[r²SCAN] hexagonal Ru3TbB2 (P6/mmm, hexagonal): ħΩ_p = 4.6 eV, rms Fermi velocity = 0.43 ×10⁶ m/s, electron–phonon coupling-weighted log-average phonon energy ħω_log = 14 meV, Allen–Dynes root-mean-square phonon frequency ω_2 = 24 meV, λ⟨(ħω)²⟩ = 390 meV², phonon energy at 50% of the integrated e-ph coupling strength λ = 16 meV
[PBEsol + spin-orbit coupling] tetragonal ZrGeSb (P4/nmm, tetragonal): electron–phonon coupling constant λ = 0.31, percentage of the electron-phonon coupling constant λ from the three lowest branches = 22 %, superconducting T_c = 0.00 K, superconducting Tc from anisotropic theory = 0.00 K, electronic heat capacity coefficient renormalised by electron-phonon coupling = 3.1 mJ/(K² mol of formula units), density of states at the Fermi level for both spins = 0.34 per eV per atom